Calculated properties

Within r²SCAN+D3(BJ), a neutral Cu interstitial in BaP2O4H4 [Ccce] (44-atom cell) is found to have a largest displacement magnitude among host-lattice atoms of 0.584 Å. A neutral Ti interstitial in Ti6FeIn2 [P-62m] (27-atom cell) was studied in r²SCAN, where its largest displacement magnitude among host-lattice atoms equals 0.492 Å. A neutral O interstitial in cubic Ag7Au [Fm-3m, no. 225] (32-atom cell) was studied in r²SCAN, where its largest displacement magnitude among host-lattice atoms equals 0.244 Å. Within r²SCAN, a neutral native In interstitial in cubic In2OSc6 [Fm-3m, no. 225] (36-atom cell) is found to have a largest displacement magnitude among host-lattice atoms of 1.270 Å.